First-principles data

LDA on r2SCAN+rVV10 geometries predicts that an isolated slab with 6 metal-atom layers built from bulk P21/c ZrO₂ in the (111) orientation (bare slab, 2 Y_Zr + 1 V_O per 49 Å² cell, Y in the topmost cation layer) (remark: the same calculation in r2SCAN+rVV10 missed its lab check) has a segregation energy from the film's middle (negative if favorable) of -0.816 eV per Y.
optB86b-vdW on r2SCAN geometries predicts that Mn at an interstitial site in dinickel silicide (Pnma, no. 62) (remark: not checked against measurements; it pushes an atom of Ni off its site) has a solution energy (against bulk Mn) of 3.41 eV.
HSE06 on r2SCAN geometries predicts that an O atom (neighbours Zn at 1.97 Å (which has 4 O), In at 2.09 Å (5 O), In at 2.16 Å (4 O), In at 2.39 Å (6 O); 3.8 Å from the defect) at an O vacancy (charge +1; the missing O was bonded to 2 In, 1 Ga and 1 Zn; nearest metals Ga at 2.2 Å, Zn at 2.2 Å, In at 2.4 Å, In at 2.7 Å and In at 3.2 Å) in a-InGaZnO (In:Ga:Zn = 2:1:1) (remark: a learned potential made the glass; this form is never the stable one in HSE06) has a net s spin on the atom (in its PAW sphere) of 0.013 electrons and a net p spin on the atom (in its PAW sphere) of 0.111 electrons.
DD-r2SCAN predicts that Sn on In's site next to a vacancy of In in bixbyite In2O3 (Ia-3) (on the In site with 6 O neighbours at a mean 2.18 Å and the In site with 6 O neighbours at a mean 2.19 Å, net spin 1 μB at charge -1 and 0 μB at charge -2, in a metastable form at charge -2) (remark: one charge is never the lowest (negative U); the host also self-traps holes; such values missed their lab check) has an emission width at 0 K (hole capture at charge -2) of 0.44 eV.